First-principles data

## the gas-phase dissociative ionization e⁻ + HNsBu2 → CH3CH2CH(CH3)NHC(CH3)CH2CH3 + H⁺ + 2 e⁻, parent molecule: di-sec-butylamine
r2SCAN-D4//ωB97X-D3(BJ) results
thermochemical threshold energy at 0 K: 17.17 eV

## the gas-phase dissociative electron attachment e⁻ + TaCl4(dmae) → TaCl3(dmae)⁻ + Cl, dmae: 2-dimethylaminoethoxo
B2GP-PLYP-D3(BJ)//ωB97X-D3(BJ) results
remark: not checked against measurements
thermochemical threshold energy at 0 K: 3.20 eV